DFT results

O9Ta7Ti2 (C2/m)
functional: DFT-PBE
net magnetization: 0.00 Bohr magnetons per atom

monoclinic sodium cobalt silicate
functional: r2SCAN+U
calculated density: 3.24 g/cm³
formation energy ΔEcp relative to the most competing phases: -13 meV/atom

zinc hexafluorostannate (R-3)
functional: r2SCAN+U
calculated density: 4.66 g/cm³

H2InO4Rh (R3m)
functional: DFT-r2SCAN
cell volume per atom: 10.1 Å³ per atom

SrCd2As2 (P-3m1)
functional: r2SCAN+rVV10
energy release (−ΔE) on reactive uptake of O2: 5.84 eV per molecule
gravimetric O2 uptake in the first step: 9.2 %

AuCuO2 (R-3m)
functional: DFT-r2SCAN
calculated density: 10.31 g/cm³
electronic DOS g(EF): 0.312 per eV per atom

B2HfMnO6 (R-3)
functional: r2SCAN+U
formation enthalpy: -2.94 eV/atom

ReScSn4 (I4/mcm)
functional: DFT-r2SCAN
formation enthalpy: -0.20 eV/atom